Simulation summary

AlCl3 on the AlN(0001) surface with three F atoms per four top-layer Al, not dissociated, surface concentration 1.00E14 cm-2 by rev-vdW-DF2//r2SCAN+rVV10 (remark: not checked against measurements; partly dissociated, with a bond stretched by over 18%; the slab has an unscreened polarization field; at best metastable, as a reacted form is lower in r2SCAN+rVV10; a bond of the surface opens) -> adsorption energy (against half a free Al2Cl6 molecule) -2.57 eV
AlCl3 adsorbed on Si(100)-(2×1), with one Br on each dimer atom, coverage 0.85 per nm², intact by r2SCAN+rVV10 (remark: not checked against measurements) -> adsorption energy (against half a free Al2Cl6 molecule) 0.19 eV
AlMe3 adsorbed on bare Ge(111), with adatoms and rest atoms (2×2), not dissociated, surface concentration 0.60E14 cm-2 by ωB97M-V//r2SCAN+rVV10 (remark: the same calculation in r2SCAN+rVV10 missed its lab check; at best metastable, as a reacted form is lower in r2SCAN+rVV10) -> adsorption energy (against half a free Al2Me6 molecule) -0.49 eV
one H2O molecule on free-standing monolayer 1H-WS2 with two S vacancies, one in each face and as close as they can be by r2SCAN+rVV10 (remark: r2SCAN+rVV10 missed its lab check on the few such cases measured; the molecule can also react with the sheet) -> adsorption energy (in its physisorption well, negative if bound) -0.229 eV
adsorbed BH3 on amorphous SiO2 at an OH coverage of 4.1 groups per nm², not dissociated, surface concentration 0.69E14 cm-2 by RPBE-D3//r2SCAN+rVV10 (remark: the same calculation in r2SCAN+rVV10 missed its lab check; one small patch, and a learned potential made the glass; the surface is metastable, as it has a lower form; at best metastable, as a reacted form is lower in r2SCAN+rVV10) -> adsorption energy (against half a free B2H6 molecule) 0.17 eV
AlMe3 adsorbed on bare monoclinic HfO2(001), coverage 0.95 per nm², intact by HSE06-D3//r2SCAN+rVV10 (remark: not checked against measurements; the surface is metastable, as it has a lower form; at best metastable, as a reacted form is lower in r2SCAN+rVV10) -> adsorption energy (against half a free Al2Me6 molecule) -1.98 eV
c(4×4)β reconstruction of clean GaAs(001), reaction As2(g) → As2* (adsorption of a growth species), surface cell area 1.28 nm² by r2SCAN+rVV10 (remark: not checked against measurements; a bond of the slab itself opens; includes a rearrangement of the surface) -> adsorption energy (negative if bound) -1.15 eV
AlCl3 on H-terminated diamond(100)-(2×1), one H per dimer atom, not dissociated, surface concentration 0.99E14 cm-2 by HSE06-D3//r2SCAN+rVV10 (remark: not checked against measurements) -> adsorption energy (against half a free Al2Cl6 molecule) 0.18 eV
atomic O on the Ru(0001) surface, 1.7 O atoms/nm², most stable site by rev-vdW-DF2 (remark: this method missed its lab check on pure metals) -> adsorption energy (O taken from gaseous H2O minus H2, negative if exothermic) -0.66 eV
clean GaN(11-20), reaction GaH(g) → GaH* (adsorption of a growth species), 1.14 nm² cell by r2SCAN+rVV10 (remark: not checked against measurements) -> adsorption energy (negative if bound) -2.81 eV
atomic P on the Cu(111) surface, 2.0 P atoms/nm², most stable site by RPBE on rescaled rev-vdW-DF2 geometries (remark: the same calculation in rev-vdW-DF2 missed its lab check on pure metals) -> adsorption energy (P taken from gaseous PH3 minus 3/2 H2, negative if exothermic) 0.00 eV
one O2 molecule on free-standing pristine monolayer 1H-MoS2 by rev-vdW-DF2 on r2SCAN+rVV10 geometries (remark: r2SCAN+rVV10 missed its lab check on the few such cases measured; the gas may also react with the sheet) -> adsorption energy (in its physisorption well, negative if bound) -0.096 eV